Compound; Case; Method; Remark; Layer-9-to-layer-4 segregation energy, beneath-dimer-row position, negative values favour segregation [eV]
2×1-reconstructed clean Si(001) surface at −3.0% biaxial in-plane strain; neutral S atom on Si's site, 2.22 nm² cell; RPBE//r2SCAN+rVV10; "r2SCAN+rVV10 missed its lab check; includes a rearrangement of the surface; may include the trapping of the dopant's carrier"; -1.31